Simulation summary

adjacent Fe-on-Mo and O-on-S substitution pair in suspended monolayer 2H-MoS2; rev-vdW-DF2 (remark: its spin or shape changed in this method; such values missed their lab check); transition level above valence band (-1/-2) 2.27 eV; transition level below conduction band (-1/-2) -0.54 eV; transition level relative to the vacuum level (-1/-2) -3.89 eV
pair of substitutional C atoms on adjacent top and bottom Se sites in freestanding monolayer 2H-WSe2; dielectric-dependent range-separated hybrid r2SCAN (remark: such values missed their lab check); transition level above valence band (0/-1) 1.08 eV; transition level below conduction band (0/-1) 1.50 eV; transition level relative to the vacuum level (0/-1) -4.69 eV; transition level above valence band (-1/-2) 2.09 eV; transition level below conduction band (-1/-2) 0.48 eV; transition level relative to the vacuum level (-1/-2) -3.67 eV